## densified amorphous SiO2, one NH3 molecule, at one cell's bottleneck, in a ring of 11 Si and 11 O atoms, centred 2.13 Å from the nearest atom of the undisturbed glass, closest contact H to O 1.93 Å
r2SCAN+rVV10 results
remark: not checked against measurements; the glass is a bond-switching model; a lower path may be missing
barrier to permeation (highest point of the easiest path through the glass, relative to the free gas): 0.68 eV
barrier to diffusion (highest point of the easiest path through the glass, relative to the lowest site): 1.29 eV
zero-point correction to the barrier to permeation: 0.13 eV